First-principles data

| formula | symmetry | system | functional | energy of formation [eV] |
|---|---|---|---|---|
| TaNb₂BiO₁₀ | Amm2, orthorhombic | neutral oxygen-site vacancy (site 2 of 6), 28-atom cell, from the pure elements | GGA-PBE | -0.89 |